First-principles data

WC predicts that Ti7HfSi7Ge in Pm (at 4.5 gigapascals) has a density of states within about 0.4 eV of the Fermi level of 0.387 states/eV per atom. DFT (PBE) predicts that MnAu in C2/m has a density of states within about 0.4 eV of the Fermi level of 0.766 states/eV per atom and a largest spin moment on one atom of 3.571 μB. Experimentally, MnAu (CsCl type, tetragonally distorted at room temperature, P4/mmm) has an ordered moment of 4.6 μB (for Mn, extrapolated to 0 K). DFT (PBE) predicts that Ni3La in R-3m ((0001)-plane biaxial strain: -1%) (remark: doubtful) has a density of states within about 0.4 eV of the Fermi level of 0.822 states/eV per atom. optB88-vdW gives WMoP2I2 in Pmc21 (-3% biaxial strain in the (010) plane) a density of states within about 0.4 eV of the Fermi level of 0.604 states/eV per atom. rev-vdW-DF2 gives TaSiC2 in Pm (-0.75% [001] uniaxial strain) a density of states within about 0.4 eV of the Fermi level of 0.340 states/eV per atom. revTPSS predicts that NbSeS in P-3m1 (with the lattice vectors of MoSeS) has a density of states within about 0.4 eV of the Fermi level of 0.742 states/eV per atom. rVV10 gives Y5AsSe3Te3 in P3m1 (on the lattice of Bi5AsSe3Te3) a density of states within about 0.4 eV of the Fermi level of 0.588 states/eV per atom. DFT (r2SCAN) predicts that TaW2Mo2C5 in P3m1 (+4.5% shear strain between [0001] and [1-100]) has a density of states within about 0.4 eV of the Fermi level of 0.278 states/eV per atom, an energy relative to the unstrained cell of 15.99 meV/atom and a shear stress of 10.60 GPa.